DFT results

Crystal  Symmetry  System  Functional  Result
A-site-ordered perovskite PrCu3Fe4O12  -  at 600 kelvin  r2SCAN+U  phonon thermal conductivity 5.7 W m⁻¹ K⁻¹; lattice thermal conductivity of a polycrystal with 100 nm grains 3.9 W m⁻¹ K⁻¹; lattice thermal diffusivity (D_lat) 1.5 mm²/s; tunnelling contribution as a percentage of thermal conductivity 12
Hf3Fe2In  P4/mmm  -  DFT (r2SCAN)  total magnon bandwidth W_mag 388 meV; spin-wave stiffness coefficient 1630 meV Å²; A_exch 9.5 pJ/m